{"compound": "Hf2Zr2C3N", "space_group": "R-3m", "system": "neutral N vacancy, 32-atom cell, from the pure elements", "method": "PBEsol", "formation energy [eV]": 3.68}
{"compound": "diamond cubic Si (001) surface", "space_group": "No. 227", "system": "10.9 Å film, hydrogen-capped", "method": "PBEsol", "surface energy referenced to the bulk and molecular H2 [J/m2]": 0.487}
{"compound": "zinc-blende GaP (110) surface", "system": "9.6 Å film", "measured": "surface energy = 1.9 J/m² (zinc-blende, (110) face)", "method": "SevenNet-0 (machine-learned potential)", "surface energy γ [J/m2]": 0.69}
{"compound": "YSc3InN5", "space_group": "I4mm", "method": "r²SCAN", "m_e* [m0]": 0.28}
{"compound": "In2GaSe3", "space_group": "P1", "method": "PBE+D3(BJ)", "remark": "without LO-TO splitting", "top zone-centre optical mode [cm-1]": 256}
{"compound": "PbHCl", "space_group": "P63/mmc", "method": "PBEsol", "atomic volume [Å3/atom]": 19.0}
{"compound": "YVS6", "space_group": "Pm", "method": "rVV10", "remark": "doubtful: it includes the strain energy of another functional's geometry", "E_f [eV atom⁻¹]": -0.99}
{"compound": "rhombohedral MgMnS3", "space_group": "No. 148", "method": "LDA", "maximum local spin moment [Bohr magnetons]": 2.489}
{"compound": "tetragonal ordered Sc0.5Al0.5N", "space_group": "No. 123", "method": "PBEsol", "theoretical smallest valence-to-conduction band gap at the same k-point [eV]": 0.574}
{"compound": "trigonal ordered Ga0.5Al0.5As (11-20) surface", "space_group": "No. 156", "system": "8.1 Å film", "method": "HSE06@PBE", "EA [eV]": 3.52}
{"compound": "monoclinic FeCo2Pd2 (100) surface", "space_group": "No. 12", "system": "10.9 Å film", "method": "LDA", "remark": "doubtful: it includes the strain energy of another functional's geometry", "surface energy γ [J/m2]": 2.78}
{"compound": "monoclinic TiPdSi2 (010) surface", "space_group": "No. 11", "system": "3.5 Å film", "method": "LDA", "work function φ [eV]": 4.55}
{"compound": "orthorhombic ordered Hf0.6Zr0.4N (010) surface", "space_group": "No. 71", "system": "4.5 Å film", "method": "LDA", "density of states N(E) averaged over approximately E_F ± 0.2 eV [states/eV per atom]": 0.456}
{"compound": "CsCl-type CoAl (110) surface", "system": "12.0 Å film", "method": "PW91", "remark": "doubtful: it includes the strain energy of another functional's geometry", "surface energy γ [J/m2]": 2.06}
{"compound": "Rh3Co7Ru2", "space_group": "P321", "method": "SevenNet-0 (machine-learned potential)", "shear sound speed (polycrystalline) [km s⁻¹]": 2.189, "Debye temperature from elastic wave velocities [K]": 319.7}
{"compound": "hexagonal Ni2AsBi", "space_group": "No. 187", "method": "PBEsol", "density of states N(E) averaged over approximately E_F ± 0.2 eV [states/eV per atom]": 0.607, "Fermi velocity averaged over the Fermi surface [10⁵ m/s]": 5.633, "Hill-averaged shear modulus G_H [GPa]": 34.00, "Young's modulus E in the Hill approximation [GPa]": 93.45, "stiffness matrix element C11 [GPa]": 169.9, "stiffness matrix element C12 [GPa]": 101.5}
{"compound": "orthorhombic Pt10AuAlP2", "space_group": "No. 47", "system": "neutral vacancy on the platinum sublattice (V_Pt) (12-fold site), 28-atom cell, from the pure elements", "method": "PBE", "formation energy [eV]": 0.81}
{"compound": "HfZr2N3", "space_group": "P-3m1", "system": "(10-10) surface, 11.2 Å film", "method": "PBE", "density of states N(E) averaged over approximately E_F ± 0.2 eV [states/eV per atom]": 0.374}
{"compound": "monoclinic ordered Ga0.4Al0.6Sb", "space_group": "No. 8", "system": "neutral gallium on the aluminum site (Ga_Al) (site 1 of 3), 30-atom cell, from the pure elements", "method": "r²SCAN", "formation energy [eV]": 0.06}
{"compound": "orthorhombic ordered CdS0.8Se0.2 (100) surface", "space_group": "No. 44", "system": "8.3 Å film", "method": "PBEsol", "VBM depth below vacuum [eV]": 5.92}
{"compound": "rhombohedral ordered CdS0.75Te0.25 (11-20) surface", "space_group": "No. 166", "system": "9.7 Å film", "method": "AM05", "theoretical energy gap [eV]": 0.00}
{"compound": "wurtzite GaSb (11-20) surface", "space_group": "No. 186", "system": "6.5 Å film", "measured": "GaSb (F-43m): ionisation energy = 4.76 eV", "method": "PBEsol", "VBM depth below vacuum [eV]": 4.95}
{"compound": "monoclinic Cs3KAg2SbBi", "space_group": "No. 6", "method": "PBE", "m_e* [m0]": 0.22}
{"compound": "orthorhombic YAlO3", "space_group": "No. 74", "measured": "YAlO3 (perovskite, Pnma): formation enthalpy = -1813.4 kJ/mol (298 K)", "method": "PBEsol", "E_f [eV atom⁻¹]": -3.39}